Calculated properties

Within r²SCAN, the (411) surface of CuAl8 in I4/mmm is found to have an E_vac − E_F of 4.19 eV.

Within r2SCAN+rVV10, the (110) surface of TiTaN in P4/nmm is found to have an E_vac − E_F of 3.69 eV.

Within r2SCAN+rVV10, the (001) surface of Sc4Te5S in C2/m is found to have an E_vac − E_F of 5.39 eV.

Within r²SCAN, the (211) surface of AcIr2Zn4 in P42/mnm is found to have an E_vac − E_F of 3.81 eV.

Within r²SCAN, the Cu4Hf3Si4(121) surface in Immm is found to have an E_vac − E_F of 4.38 eV.

Within r²SCAN, the Zn2Ni5Ta(112) surface in I4/mmm (spin-unpolarized) is found to have an E_vac − E_F of 4.52 eV.

Within r2SCAN+rVV10, the Al3ReTh2(11-20) surface in P6_3/mmc is found to have an E_vac − E_F of 3.58 eV.

the AlCr3B4(001) surface in Pmmm was studied in r²SCAN, where its E_vac − E_F equals 4.00 eV.